DFT results

Ta₅W₄Al (P4/mmm), (1 0 1) facet, slab thickness = 9.6 Å; HSE12s (remark: doubtful: it includes the strain energy of another functional's geometry); E_surf: 3.52 J/m²
In₃PSb₂ (P3m1); HSE12s; calculated occupied-unoccupied gap: 0.000 eV
Mg₆Ga₅N (R3̄c), neutral Ga_Mg, 24 atoms/cell; HSE06; N(E) within ~0.4 eV of EF: 0.249 states/eV per atom
Sr₃TiFe₂O₉ (P3̄m1), Ru_Fe, substituted fraction x = 1/6; HSE06; net magnetic moment of the simulation cell (spin only): 24 Bohr magnetons; largest local magnetic moment (spin contribution): 4.035 Bohr magnetons
AuSn4Sb (C2/c); WC (remark: doubtful: it includes the strain energy of another functional's geometry); ΔHf: -0.02 eV atom⁻¹
Ga₅Al₂As₅Sb₂ (P1), neutral Al_As (site 3 of 5), relative to the pure elements, supercell of 28 atoms; AM05 (remark: doubtful: it includes the strain energy of another functional's geometry); energy of formation: 2.91 eV
SrV₂O₆ (C2/c), (0 0 1) facet, slab thickness = 8.4 Å; r2SCAN; electron affinity (EA): 3.80 eV
Sc₂S₃ (Fddd), (0 0 1) facet, slab thickness = 5.5 Å; LDA (remark: doubtful: it includes the strain energy of another functional's geometry); E_surf: 0.77 J/m²
LaPdMnGe₂ (I4̄m2), (1 0 0) facet, slab thickness = 6.4 Å; HISS; net magnetic moment μ: 0.86 μ_B/atom
Cs₂MgCl₄ (I4/mmm), (1 0 0) facet, slab thickness = 10.1 Å; N12-SX; electron affinity (EA): 1.14 eV
BaTiF₆ (R3̄m), (112̄0) facet, slab thickness = 3.7 Å; vdW-DF3-opt2 (remark: doubtful: it includes the strain energy of another functional's geometry); E_surf: 0.38 J/m²
Ti2CSb (R-3m), (11-20) surface, 6.4 Å film; SevenNet-l3i5 (machine-learned potential); E_surf: 1.55 J/m²